First-principles data

## adsorbed layer of NH$_{2}$ on Si-terminated NbSi$_{2}$(10$\bar{1}$2), 1.53 nm² cell
rev-vdW-DF2 results
remark: the surface itself rearranges
eΦ at an adsorbate coverage of 13.7 per nm²: 2.19 eV
mean atoms-in-molecules (Bader) net charge per adsorbate at 13.7 per square nanometre: -0.76 e

## Ru (0001), bare, reaction Ru(EtCp)(NC4H4) → Ru(EtCp)* + NC4H4* (Ru(EtCp)(NC4H4) = (ethylcyclopentadienyl)(pyrrolyl)ruthenium) at a full inhibitor layer of acetylacetone (enol) (bound by Hacac → C5H7O2* + ½ H2; 2.5 per nm²), 1.57 nm² cell, gas at 10 Pa
transition-state theory on rev-vdW-DF2//r²SCAN+rVV10 results
remark: not checked against measurements; an unconfirmed saddle; the inhibitors move aside, over an unknown barrier; the product can fall back, so it assumes a further step that takes 1 s; the top may be a constrained point on the way into the layer; with estimated vibrations
log10 of the net rate per site in s⁻¹ at 150 °C, ignoring competing reactions: -25.3
log10 of the net rate per site in s⁻¹ at 250 °C, ignoring competing reactions: -23.1
log10 of the net rate per site in s⁻¹ at 350 °C, ignoring competing reactions: -21.5

## surface reaction CH$_{3}$C(O)CH$_{2}$O_ads → CH$_{2}$C(O)CH$_{2}$O_ads + H_ads on single-crystal Cu(111)
harmonic transition-state theory on rev-vdW-DF2 results
remark: this method missed its lab check on barriers
log10 k$_{f}$(200 °C) in s⁻¹: 1.1
log10 k$_{f}$(300 °C) in s⁻¹: 3.0
log10 k$_{f}$(400 °C) in s⁻¹: 4.3
log10(k$_{rev}$/s⁻¹) at 300 °C, per site at unit coverages: 7.5

## amorphous In-Ga-O with In:Ga = 3:1, In atom (bonded to 5 O; 2.62 Å from the defect) at interstitial H (charge -1; as a hydroxyl; nearest metals In at 2.6 Å, In at 2.6 Å, In at 2.6 Å, In at 2.8 Å and In at 3.1 Å)
HSE06 on r²SCAN geometries results
remark: such values missed their lab check, which had only other elements; a learned potential made the glass; it may ionize in a larger cell; metals trap two of the electrons, and in HSE06 such forms are almost never as stable as charge +1; includes a lasting rearrangement of the glass; the sign means little, as η is near 1
¹¹⁵In NQCC (C_Q): 108 MHz

## isolated neutral F–La atom pair, lowest electronic state found, classical scattering by the repulsive part of the potential, La striking F at rest, by laboratory energy
scalar-relativistic r²SCAN results
remark: not checked against measurements
S$_{n}$ at 831 eV: 547 eV Å²
S$_{n}$ at 2493 eV: 1040 eV Å²
S$_{n}$ at 8311 eV: 1750 eV Å²

## Ba2Bi3 (space group Immm), r2SCAN structure, axes a < b < c
GGA-PBEsol results
remark: without dispersion, so weakly bound layers or chains may lie too far apart
(ρ₀λ)_a, constant mean free path: 36.4 ×10⁻¹⁶ Ω m²
(ρ₀λ)_b, constant mean free path: 12.6 ×10⁻¹⁶ Ω m²
product of bulk resistivity and electron mean free path for current along c, with constant mean free path: 155 ×10⁻¹⁶ Ω m²
constant-mean-free-path ρλ (harmonic mean over the three principal axes): 26.5 ×10⁻¹⁶ Ω m²

## amorphous HfO$_{2}$ with 6.7 OH/nm², reaction O-H* + HfCp(NMe2)3 → O-Hf(C5H5)(NMe2)2* + HNMe2 (HfCp(NMe2)3 = (cyclopentadienyl)tris(dimethylamido)hafnium) at a full inhibitor layer of methanesulfonic acid (bound by MeSO3H + OH* → CH3SO3* + H2O; 4.2 per nm²), 1.19 nm² cell, gas at 10 Pa
transition-state theory on optB88-vdW//r²SCAN+rVV10 results
remark: not checked against measurements; a higher saddle may lie on the way; a product has no bond to the surface, and might desorb; a surface atom is drawn up, over an unknown barrier; an unconfirmed saddle; one patch of a glass that a learned potential made; with estimated vibrations
log10 of the net rate per site in s⁻¹ at 150 °C, ignoring competing reactions: -29.4
log10 of the net rate per site in s⁻¹ at 250 °C, ignoring competing reactions: -25.2
log10 of the net rate per site in s⁻¹ at 350 °C, ignoring competing reactions: -22.3

## zinc-blende gallium arsenide, Gd$_{Ga}$
r²SCAN results
remark: this charge state isn't settled
distance between Gd and its nearest neighbor As in the 0 charge state: 2.66 angstrom
magnitude of the Gd displacement from its lattice site for defect charge 0: 1.21 angstrom

## Hf on Ga's site with added H near the interface of amorphous HfO2 on amorphous InGa3Zn2O8, 2.8 Å into the amorphous InGa3Zn2O8 from interface 1
HSE results
remark: one site in one model; includes a wider rearrangement of the stack; not checked against measurements
E$_{bind}$ (> 0 if bound) relative to interstitial H 4.9 Å into amorphous InGa$_{3}$Zn$_{2}$O$_{8}$, E$_{F}$ at VBM (a-InGa$_{3}$Zn$_{2}$O$_{8}$): 0.06 eV
energy to release H to an interstitial site 4.9 Å into amorphous InGa$_{3}$Zn$_{2}$O$_{8}$, Fermi level at mid-gap of amorphous InGa$_{3}$Zn$_{2}$O$_{8}$: 0.06 eV
binding energy versus interstitial H 4.9 Å into amorphous InGa$_{3}$Zn$_{2}$O$_{8}$, positive if bound, n-type limit with E$_{F}$ at the a-InGa$_{3}$Zn$_{2}$O$_{8}$ CBM: 0.06 eV

## Si dangling bond (backed by three O) with added SH near the interface of SiO2 on the polar faces of 4H-SiC, 4.6 Å into the amorphous SiO2 from interface 1, the Si face, (0001), of 4H-SiC against SiO2
r²SCAN results
remark: one site in one model; the site was built around H, so may be tight; a lower structure may be missing; not checked against measurements
passivation reaction energy (negative if exothermic) exchanging atoms with orthorhombic S8 and H2 molecules (Fermi level at mid-gap of 4H-SiC): -2.15 eV
passivation reaction energy (negative if exothermic) from H2S, releasing 1/2 H2 (Fermi level at mid-gap of 4H-SiC): -1.87 eV

## Ni interstitial in a-Si$_{3}$N$_{4}$, charge 0, mean over cells
PBEsol on r²SCAN geometries results
remark: not checked against measurements; a learned potential made the glass; an electronic state is unsure; the guest binds to a flaw of the glass in some cells
diffusion barrier for 10 Å of travel starting at the global-minimum site: 2.26 eV

## B substitutional at the S site of freestanding single-layer 1T-HfS$_{2}$
dielectric-dependent range-separated hybrid r²SCAN results
remark: a further charge may be stable
equilibrium charge state at midgap: 1 e
upper end of the range of stable charges: 2 e
lower limit of the stable charge-state range: -2 e

## the gas-phase dissociative electron attachment e⁻ + InH2(hmds) → InH2 + hmds⁻, hmds: bis(trimethylsilyl)amido
B2GP-PLYP-D3(BJ)//ωB97X-D3(BJ) results
remark: not checked against measurements
E$_{th}$ (thermochemical, 0 K): 1.06 eV

## amorphous Ga-Zn oxide (Ga:Zn = 2:1), Zn atom (bonded to 4 O at 1.90 to 2.04 Å), defect-free, quenched sample 2
LAK on r²SCAN geometries results
remark: such values missed their lab check; a learned potential made the glass; the sign means little, as η is near 1
⁶⁷Zn quadrupole coupling constant (C_Q): 16.5 MHz

## ZrO$_{2}$:Ga (6.25 cat%) in the monoclinic P21/c phase with compensating V_O on 1.56% of sites, clamped to the polar phase's (001) plane at -1% biaxial strain, in its own lowest orientation, one quasi-random Zr30Ga2O63 cell
r²SCAN+rVV10 results
Born effective charge Z* of Ga (average): 3.53 e
Born effective charge Z* of Zr (average): 5.27 e
Born effective charge Z* of O (average): -2.62 e

## process AlCl(OH)(g) + e⁻ → Al(OH)(g) + Cl⁺(g) + 2e⁻
CCSD(T)//ωB97X-D3(BJ) results
remark: not checked against measurements
E$_{th}$ (thermochemical, 0 K): 15.85 eV

## amorphous SiO$_{2}$ with 4.1 OH/nm², band of the bend of OH bonded to Si (the highest in wavenumber of 4 such; one mode per cell) at the reacting site before the step O-H* + SiMe2(NMe2)2 → O-SiMe(NMe2)2* + CH4, 1.5 nm² cell
rev-vdW-DF2 results
remark: not checked against measurements; one small patch, and a learned potential made the glass
surface-normal component of the infrared intensity per cell: 22 km/mol

## amorphous In-Ga oxide (In:Ga = 2:1), O atom (bonded to 4 In at 2.13 to 2.25 Å), defect-free, quenched sample 2
r²SCAN with semicore states results
remark: such values missed their lab check; a learned potential made the glass
¹⁷O quadrupole coupling C_Q (eQV_zz/h): -2.38 MHz

## wz-Al$_{0.83}$Sc$_{0.17}$N with a cation-site Y concentration of 8.33%, stress-free, one quasi-random Al36Sc8Y4N48 cell, uniform polarization reversal through the layered hexagonal structure
r²SCAN+rVV10 results
volume per cation at the transition state: 21.85 Å3
c/a ratio at the transition state: 1.271
calculated band gap (at the transition state): 2.22 eV

## amorphous In-Ga-Zn oxide (In:Ga:Zn = 1:1:2), Ga atom (bonded to 4 O; 2.97 Å from the defect) at interstitial H (charge -1; as a hydroxyl; nearest metals In at 2.5 Å, In at 2.6 Å, In at 2.8 Å, Zn at 2.8 Å and Ga at 3.0 Å)
r²SCAN results
remark: such values missed their lab check; a learned potential made the glass; metals trap two of the electrons, and in HSE06 such forms are almost never as stable as charge +1; includes a lasting rearrangement of the glass
quadrupole interaction constant C_Q of the ⁷¹Ga nucleus: -8.4 MHz
quadrupolar asymmetry parameter η$_{Q}$: 0.27

## fluorite-type nickel disilicide, Ge$_{Si}$-V$_{Si}$ pair, in the lowest form on its migration path
r²SCAN results
remark: not checked against measurements
P$_{min}$, lowest principal value of the elastic dipole tensor P$_{ij}$ (P > 0 for expansion): -8.9 eV
median of the three elastic dipole tensor eigenvalues (positive when the crystal tends to expand): -8.4 eV
highest principal component of the elastic dipole tensor, P$_{max}$ (positive for expansion of the host): -6.6 eV

## borophosphosilicate glass with three B and two P to 14 Si (modelled as Si28B6P4O75), one H2O molecule, at one cell's bottleneck, in a ring of 7 Si, 1 B, 3 P and 11 O atoms, centred 2.12 Å from the nearest atom of the undisturbed glass, closest contact H to O 1.80 Å, at the transition state
r²SCAN+rVV10 results
remark: the glass is a bond-switching model
q$_{Bader}$(molecule): -0.01 e
r$_{max}$ (longest bond in the molecule): 0.975 angstrom
max. atomic displ. (host atoms): 0.55 angstrom
glass strain energy: 0.48 eV

## surface reaction CH$_{3}$C(O)CC(CH$_{3}$)O_ads → CH$_{3}$C(O)CC(CH$_{2}$)O_ads + H_ads on single-crystal Ir(211)
harmonic transition-state theory on RPBE//rev-vdW-DF2 results
remark: the barrier may be too low, as DFT didn't follow the whole path
log10 k$_{f}$(200 °C) in s⁻¹: 1.4
log10 k$_{f}$(300 °C) in s⁻¹: 3.2
log10 k$_{f}$(400 °C) in s⁻¹: 4.6
log10(k$_{rev}$/s⁻¹) at 300 °C, per site at unit coverages: 7.9

## polar orthorhombic zirconium dioxide, Ni$_{Zr}$
r²SCAN results
distance between Ni and its nearest neighbor O in the +2 charge state: 1.82 angstrom
magnitude of the Ni displacement from its lattice site for defect charge +2: 0.55 angstrom
distance between Ni and its nearest neighbor O in the +1 charge state: 1.88 angstrom
magnitude of the Ni displacement from its lattice site for defect charge +1: 0.40 angstrom
distance between Ni and its nearest neighbor O in the -4 charge state: 1.85 angstrom
magnitude of the Ni displacement from its lattice site for defect charge -4: 1.29 angstrom